## MgZnSe2 (P4/mmm)
BEEF-vdW results
Debye temperature from elastic wave velocities: 321.0 K